At the RPBE on r2SCAN+rVV10 geometries level, a shorted thin-film capacitor of wurtzite-structured Al0.75Y0.25N(0001) with N-terminated ZrN(111) as top and bottom electrodes (rock-salt ZrN contacts strained to fit a film 8 cation layers thick, ordered alloy with the less common cation in zigzag chains, single polarization domain) (remark: the same calculation in HSE06 missed its lab check; an electrode reconstructed; an interface reacted) shows an electron injection barrier at the electrode from which the polarization points away of 2.47 eV, an electron barrier Φe at the interface with positive bound polarization charge of 1.70 eV, a p-type SBH (polarization away from the interface) of 0.42 eV and a hole SBH at the interface on the head side of the polarization vector of 1.19 eV.
At the r2SCAN level, an O atom (bonded to 2 In and 1 Ga; to 3 In and 1 Ga without the defect; 2.78 Å from the defect) at an O vacancy with one H 2.6 Å away (charge -1; as H on metal; the missing O was bonded to 3 In and 1 Ga; the metals nearest to the vacant site are In at 1.7 Å, Ga at 2.2 Å, In at 2.2 Å, Ga at 2.5 Å and Ga at 3.5 Å) in indium gallium oxide (amorphous, 2 In per 1 Ga) (remark: not checked against measurements; a learned potential made the glass; metals trap two of the electrons, and in HSE06 such forms are almost never as stable as charge +1; without the cell's charged background, about 0.2 eV higher per unit of positive charge; with the core hole its sign may differ) shows an O 1s binding energy shift without final-state effects, relative to the O average in the defect-free film of 0.03 eV and an initial-state O 1s core-level binding energy shift relative to the same atom in the defect-free structure of -0.36 eV.
At the rev-vdW-DF2 level, the band of the C-C stretch of CH3 bonded to C (mixed with the rock of CH3 bonded to C; the higher in wavenumber of 2 such; 3 modes per cell) at the reacting site after the step Si-H* + Hf(NEtMe)4 → Si-Hf(NEtMe)3* + HNEtMe on H:Si0.5Ge0.5(100)-2×1 with both atoms of every dimer singly H-terminated (slab model with a cell area of 1.2 nm²) (remark: one random arrangement of the alloy; the product may have lower forms) shows an intensity-weighted band center in the harmonic approximation of 1043 cm-1.
At the r2SCAN level, Er-substituted polar orthorhombic Hf0.5Zr0.5O2 with Er on 6.25% of cation sites and 1.56% of the O sites vacant to compensate it ((111)-oriented film at 0% epitaxial strain, biaxial, one Hf15Zr15Er2O63 special quasirandom structure, uniform switching through the t-phase) (remark: the same calculation in r2SCAN+rVV10 missed its lab check; real films switch at far lower fields) shows an intrinsic coercive field from max. dE/dP along the path, forward switching of 10.9 MV/cm and an intrinsic coercive field from the maximum slope of the switching path, backward of 9.0 MV/cm.